Computed values

Formula, Symmetry, Method, Volume [Å³/atom]
Ag2MgGeSe2Te2, #5, PBEsol, 28.0